Calculated properties

[r2SCAN] Li2C2O4 [P21/c, #14]: magnetic moment = 0.00 μB per atom
[r2SCAN+rVV10] Ba3SiO [Pm-3m]: magnetic moment = 0.00 μB per atom
[r2SCAN] RbFeVO4 [I-4, #82]: magnetic moment = 0.00 μB per atom
[r2SCAN+rVV10] CaAu2F12 [P-4m2, #115]: magnetic moment = 0.00 μB per atom
[r2SCAN] CaCu4Ge2 [I4/mcm, #140]: magnetic moment = 0.00 μB per atom
[r2SCAN+rVV10] Lu6PtI10 [P-1, #2]: magnetic moment = 0.00 μB per atom
[r2SCAN+rVV10] NaFeF3 [Pnma, #62]: magnetic moment = 0.00 μB per atom
[r2SCAN+rVV10] CsIrSe2 [R-3m, #166]: magnetic moment = 0.00 μB per atom
[r2SCAN+rVV10] Li2PrSb2 [P-3m1, #164] (remark: 4f moments left out): magnetic moment = 0.00 μB per atom
[r2SCAN+rVV10] BeP2O4F4 [I213, #199]: magnetic moment = 0.00 μB per atom
[r2SCAN] FeCrS2 [P-3m1, #164]: magnetic moment = 0.00 μB per atom
[PBE] Ti6NiTe [Pm-3, #200]: magnetic moment = 0.00 μB per atom
[r2SCAN] Ta2V3P [P63/mmc, #194]: magnetic moment = 0.00 μB per atom
[r2SCAN] YOs [Pm-3m, #221]: magnetic moment = 0.00 μB per atom
[vdW-DF3-opt2] K3Sn2HO3 [P-3m1]: magnetic moment = 0.00 μB per atom
[PBE] GeTa2O7 [F222, #22]: magnetic moment = 0.00 μB per atom
[PBEsol] CuAl2-type FeGe2: magnetic moment = 0.00 μB per atom
[r2SCAN] LuTiTaO6 [Pna21, #33]: magnetic moment = 0.00 μB per atom
[r2SCAN] CaCO3 [R3m, #160]: magnetic moment = 0.00 μB per atom
[PBE+U] KVCl3 [P63/mmc, #194]: magnetic moment = 0.00 μB per atom
[r2SCAN] ZrCuSn [Pnma, #62]: magnetic moment = 0.00 μB per atom
[r2SCAN] ScMo2Fe6Ga4 [Immm, #71]: magnetic moment = 0.00 μB per atom
[r2SCAN] Tl3MoCl5 [C2, #5]: magnetic moment = 0.00 μB per atom
[r2SCAN0] ordered Na0.5Li0.5Cl [P-4m2, #115]: magnetic moment = 0.00 μB per atom